HSE06 gives Cr on Si's site in 4H-SiC (P63mc) (4H polytype, charge +1, spin 1/2, on the hexagonal site of Si, about C1 symmetry) a combined contribution of all carbon atoms to the net spin magnetisation of -0.30 electrons, a combined contribution of all chromium atoms to the net spin magnetisation of 1.25 electrons and a combined contribution of all silicon atoms to the net spin magnetisation of 0.05 electrons.
HSE06 gives C on O's site in monoclinic HfO2 (P21/c) (charge -1, spin 1/2, on the O site with 4 Hf at a mean 2.20 Å, about C1 symmetry) (remark: this charge is never the stable one) a combined contribution of all carbon atoms to the net spin magnetisation of 0.69 electrons, a combined contribution of all hafnium atoms to the net spin magnetisation of 0.12 electrons and a combined contribution of all oxygen atoms to the net spin magnetisation of 0.18 electrons.
DD-PBE0 on HSE06 geometries predicts that C on Si's site next to a vacancy of N in β-Si3N4 (P63/m) (charge -2, spin 1/2, on the N site with 3 Si at a mean 1.74 Å, about C1 symmetry) has a combined contribution of all carbon atoms to the net spin magnetisation of 0.70 electrons, a combined contribution of all nitrogen atoms to the net spin magnetisation of 0.19 electrons and a combined contribution of all silicon atoms to the net spin magnetisation of 0.11 electrons.
HSE06 predicts that a nitrogen interstitial (N<sub>i</sub>) in diamond (C) (defect charge 0, electron spin 1/2, point symmetry close to C_2v) has a combined contribution of all carbon atoms to the net spin magnetisation of 0.99 electrons and a combined contribution of all nitrogen atoms to the net spin magnetisation of 0.01 electrons.
DD-PBE0 on HSE06 geometries gives a pair made of carbon replacing nitrogen and carbon replacing nitrogen (C<sub>N</sub>–C<sub>N</sub>) in sinoite (Si<sub>2</sub>N<sub>2</sub>O) (q = +1, S = 1/2, approximately C1 symmetry) (remark: this charge is never the stable one) a combined contribution of all carbon atoms to the net spin magnetisation of 0.82 electrons, a combined contribution of all nitrogen atoms to the net spin magnetisation of 0.06 electrons, a combined contribution of all oxygen atoms to the net spin magnetisation of 0.08 electrons and a combined contribution of all silicon atoms to the net spin magnetisation of 0.04 electrons.
DD-PBE0 on HSE06 geometries predicts that a pair made of carbon replacing silicon and interstitial oxygen (C<sub>Si</sub>–O<sub>i</sub>) in α-quartz SiO<sub>2</sub> (P3<sub>2</sub>21, trigonal) (q = +1, S = 1/2, approximately C1 symmetry) has a combined contribution of all carbon atoms to the net spin magnetisation of 0.00 electrons, a combined contribution of all oxygen atoms to the net spin magnetisation of 1.00 electrons and a combined contribution of all silicon atoms to the net spin magnetisation of 0.00 electrons.
r2SCAN on HSE06 geometries gives a pair made of carbon replacing oxygen and an oxygen vacancy (C<sub>O</sub>–V<sub>O</sub>) in ordered Hf<sub>0.5</sub>Zr<sub>0.5</sub>O<sub>2</sub> (Pc, monoclinic) (polar orthorhombic phase, Hf and Zr in alternate (001) planes, charge -1, spin 1/2, on the O site with 1 Hf and 2 Zr at a mean 2.11 Å and the O site with 2 Hf and 2 Zr at a mean 2.19 Å, about C1 symmetry) (remark: this charge is never the stable one) a combined contribution of all carbon atoms to the net spin magnetisation of 0.06 electrons, a combined contribution of all hafnium atoms to the net spin magnetisation of 0.18 electrons, a combined contribution of all oxygen atoms to the net spin magnetisation of 0.28 electrons and a combined contribution of all zirconium atoms to the net spin magnetisation of 0.48 electrons.
HSE06 predicts that Sn on Si's site next to interstitial C in diamond cubic Si (Fd-3m) (charge +1, spin 1/2, about Cs symmetry) (remark: sensitive to the k-mesh) has a combined contribution of all carbon atoms to the net spin magnetisation of 0.56 electrons, a combined contribution of all silicon atoms to the net spin magnetisation of 0.45 electrons and a combined contribution of all tin atoms to the net spin magnetisation of 0.00 electrons.